Compound	Space group	Theory	Formation energy per atom [eV/atom]
orthorhombic Ir2Ni2Rh	Cmcm	r2SCAN+rVV10	0.01